Within r²SCAN+rVV10, the reaction O-Al(iBu)2* + H2O → O-Al(iBu)(OH)* + isobutane (co-reactant's ligand exchange; following O-H* + Al(iBu)3 → O-Al(iBu)2* + isobutane; the grafted Al is bonded to one O and one OH of the surface) on SiO2(101) (α-cristobalite, 4.9 single silanols/nm²) (computational cell spanning 1.63 nm^2) (remark: this method missed its lab check on barriers) is found to have an activation energy Ea measured from the adsorbed state of 0.60 eV, a ΔE‡ relative to separated reactants of -0.37 eV and a reverse activation energy relative to the adsorbed products of 1.11 eV.